r2SCAN+SOC gives the (010) surface of CsNa2F3 (Immm) (9.1 Å film) an E_vac − E_VBM of 6.42 eV.
BLYP gives a neutral Cu interstitial in Sr2MgS3 (P-3m1) (24-atom cell) (remark: doubtful) a net spin magnetic moment per cell of 0.078 μB and a maximum atom-resolved spin moment of 0.003 μB.
GGA-PBEsol gives the (100) PuOCl surface (P4/nmm, tetragonal) (9.8 Å slab) a surface formation energy of 0.77 J m⁻².
GGA-PBEsol gives BaCuAs (P213) a lowest zone-center optical phonon frequency (negative if imaginary) of 65.64 1/cm.
GGA-PBEsol predicts that Mn(Rh)⁰ in MnRh₂TeO₈ (P2/m, monoclinic) (24-atom simulation cell) has a DOS within ~0.4 eV of EF of 0.373 states/eV per atom, a spin polarisation near the Fermi level of 21.92 %, a net spin magnetic moment per cell of 7.306 μB and a maximum atom-resolved spin moment of 2.442 μB.
GGA-PBEsol predicts that the (001) VOF surface (P4₁2₁2, tetragonal) (7.6 Å slab) has a net spin moment of 0.67 μB/atom.
sX-LDA predicts that a (001) film of Pd2Au4In3 (about 8 Å thick (on the ordered crystal's own axes), with Sn for the outermost In) has a theoretical bandgap energy of 0.00 eV.
SG4 gives Bi(Sn) (site 3 of 3) in Ni₅Sn₇ (I4mm, tetragonal) (substitution level 1/21) a DOS within ~0.4 eV of EF of 0.465 states/eV per atom.
GGA-PBEsol gives a (100) film of Ni₃Ge (ca. 9 Å thick) a DOS within ~0.2 eV of EF of 0.956 states/eV per atom.
DFT-LDA predicts that Sn(Zr)⁰ in a sheet of ZrSnS₄ (36-atom simulation cell) has an E_vac − E_VBM of 6.88 eV.
N12 gives Al(Ge) in HfGe (Fm3̄m, cubic) (substitution level 1/16) a DOS within ~0.4 eV of EF of 0.294 states/eV per atom.
HSE06+D3(BJ) gives VSn₂Se₆ (C2/m, monoclinic) a net spin moment of 0.12 μB/atom.